Computed values

CsCd2BO3Cl2 [R32] was studied in r²SCAN+D3(BJ), where its electron effective mass equals 0.54 mₑ.
Within HSE06, triclinic AsGeHg2P3Sn [P1] is found to have an electron effective mass of 0.03 mₑ.